DFT results

r2SCAN predicts that orthorhombic La-Os-Al compound LaOsAl₄ in Pmma (-1.2% biaxial strain in the (010) plane) has a volume of 19.1 Å³/atom.
PET-MAD-S 1.6 (machine-learned potential) gives monoclinic Sc-Ag compound ScAg₅ in C2/m a bulk modulus of 86 GPa.
evGW0@r2SCAN gives tetragonal magnesium cadmium zinc sulfide (MgCd₆ZnS₈) in P4̄2m (at 4 GPa) a calculated band gap of 2.84 eV.
r2SCAN predicts that NaPbLaBr6 in P3 has a formation energy of -1.90 eV/atom.
PBEsol gives orthorhombic Ru-Ir-Co-Ni compound Ru₂IrCo₃Ni₂ in Pmmm (+1.5% biaxial strain in the (001) plane, other dimensions held) (remark: doubtful) an energy relative to the unstrained cell of 8.976 meV/atom.
WC gives CrB-type ScSi a calculated band gap of 0.00 eV. Measurements on it find a band gap of 0 eV (metallic, no gap).
SevenNet-l3i5 (machine-learned potential) gives orthorhombic Mg₂HgSSe₂ in Cmc2₁ a shear modulus (Hill average) of 15.94 GPa, a Young's modulus (Hill average) of 42.88 GPa, a Poisson's ratio (Hill average) of 0.345, a longitudinal speed of sound in a polycrystal of 3.859 km/s, a transverse speed of sound in a polycrystal of 1.879 km/s and an elastic Debye temperature of 209.7 K.
PBEsol gives orthorhombic LiAgAl₂Sn₂Se₈ in Imm2 (+1% uniaxial strain along [001]) an onset of strong absorption (10 per μm) of 2.122 eV, a reflectance at 589 nm of 29.49 %, a refractive index at 589 nm of 3.305, an extinction coefficient at 589 nm of 0.463, a refractive index at 193 nm of 1.606 and an extinction coefficient at 193 nm of 2.122.
HSE06@PBE gives cubic K₃TeF in Pm3̄m a calculated band gap of 3.30 eV.
MS0 gives trigonal GaAl₅As₄Sb₂ in P3m1 (+5.4% shear strain between [0001] and [1-100]) (remark: doubtful: the cell may not be fully relaxed) an energy relative to the unstrained cell of 8.478 meV/atom and a shear stress of 1.715 GPa.
revTPSS gives tetragonal Nb-Cr-Ag compound Nb₂CrAg in P4/mmm (remark: doubtful: it relaxed to a cell whose proportions differ from the given one's by over 8%) a formation energy of 0.23 eV/atom.
PET-OMat-S (machine-learned potential) predicts that orthorhombic nickel rhodium aluminum silicide (Ni₂Rh₂Al₅Si₃) in Fmm2 has a formation energy of -0.55 eV/atom.
MACE-MPA-0 (machine-learned potential) predicts that orthorhombic Mn-Ni compound MnNi₂ in Pnma has a volume of 11.7 Å³/atom.
PET-MAD-S 1.6 (machine-learned potential) gives trigonal Hf₆NO in P3̄ (+1% biaxial strain in the (0001) plane) an energy relative to the unstrained cell of 3.173 meV/atom and a mean in-plane stress, positive in tension of 2.915 GPa.
r2SCAN+SOC predicts that cubic iron silicide (Fe₃Si) in Fm3̄m (-2.4% uniaxial strain along [001]) has a density of states within about 0.2 eV of the Fermi level of 0.702 states/eV per atom, a largest spin moment on one atom of 2.570 μB and a largest orbital moment on one atom, in size of 0.040 μB. Measurements on unstrained Fe3Si (DO3, Fm-3m) find an ordered moment of 2.2 μB (for Fe, B site).
PBEsol predicts that A15 Mo₃Si (+3% biaxial strain in the (001) plane) has a reflectance at 589 nm of 57.47 %, a refractive index at 589 nm of 4.139, a refractive index at 193 nm of 1.585 and an extinction coefficient at 193 nm of 2.643.
PBEsol+DMFT predicts that FePd4Zn in P4/mmm (remark: not the ground state) has a largest lasting moment of a d shell in the paramagnet of 2.867 μB and a largest instantaneous moment of a d shell of 2.997 μB.
PET-OMat-S (machine-learned potential) gives tetragonal Ru-Rh-Al compound Ru₂RhAl in P4/mmm a shear modulus (Hill average) of 76.13 GPa, a Young's modulus (Hill average) of 205.6 GPa, an elastic constant C11 of 391.0 GPa, an elastic constant C12 of 73.56 GPa, an elastic constant C13 of 210.7 GPa and an elastic constant C33 of 303.9 GPa.
r2SCAN predicts that orthorhombic Ag-Zn compound Ag₅Zn₃ in Cmmm has a density of states within about 0.2 eV of the Fermi level of 0.260 states/eV per atom.
PBEsol+DMFT gives tetragonal molybdenum iron gallium nitride (Mo₂FeGaN) in P4/mmm (on the lattice of Cr2FeGaN) (remark: doubtful: a control may not isolate what it is meant to, or may not be quite as described) a largest lasting moment of a d shell in the paramagnet of 1.309 μB and a largest instantaneous moment of a d shell of 2.034 μB.
PBEsol gives orthorhombic Co-Pt-Pd compound Co₂PtPd in Pmmm an orbital moment of the most magnetic element of 0.078 μB.
HISS gives monoclinic Pd-Cu-Sn compound Pd₄Cu₃Sn₂ in C2/m (+1% biaxial strain in the (100) plane) a calculated band gap of 0.00 eV.
r2SCAN+rVV10 gives Y3Co2Sn4 in P-6 a density of states within about 0.2 eV of the Fermi level of 0.288 states/eV per atom.
PET-OMat-S+D3(BJ) (machine-learned potential) gives orthorhombic BiN₂F₅ in Immm (+3% biaxial strain in the (100) plane) a volume of 19.8 Å³/atom.
PBEsol gives rutile RuO₂ a bulk modulus of 285 GPa. As measured, it has a bulk modulus of 270 GPa (rutile, isothermal).
HSE06 predicts that orthorhombic Rb₂PdF₃I in Amm2 has a calculated band gap of 2.13 eV.
r2SCAN predicts that orthorhombic Ti-Rh-Sn-Pb compound Ti₃Rh₆SnPb₂ in Immm has a density of states within about 0.4 eV of the Fermi level of 0.545 states/eV per atom.
PBEsol gives orthorhombic Fe-Pt-Pd-Ni compound Fe₃PtPdNi₇ in Fmmm a net magnetic moment of 1.19 μB/atom.
HSE06 gives trigonal Y₃PSb₂ in P3̄m1 a density of states within about 0.2 eV of the Fermi level of 0.111 states/eV per atom, a shear modulus (Hill average) of 46.47 GPa, a Young's modulus (Hill average) of 114.6 GPa, an elastic constant C11 of 126.8 GPa, an elastic constant C12 of 36.87 GPa and an elastic constant C13 of 49.34 GPa.
LDA gives tetragonal Co-Al compound Co₅Al₄ in I4/mmm (-1.5% biaxial strain in the (001) plane) a density of states within about 0.2 eV of the Fermi level of 1.174 states/eV per atom, a spin polarisation near the Fermi level of -36.44 % and a largest spin moment on one atom of 0.452 μB.
r2SCAN predicts that Fe6PtPdIr2 in P4mm (remark: not the ground state; doubtful: it relaxed to a cell whose proportions differ from the given one's by over 8%) has a density of states within about 0.2 eV of the Fermi level of 0.543 states/eV per atom, a spin polarisation near the Fermi level of -48.93 % and a largest spin moment on one atom of 3.402 μB.
WC predicts that tetragonal ordered Hf₀.₅Zr₀.₅Si in P4/mmm (+2% uniaxial strain along [100]) has a density of states within about 0.2 eV of the Fermi level of 0.251 states/eV per atom and a mean Fermi velocity of 3.753 10⁵ m/s.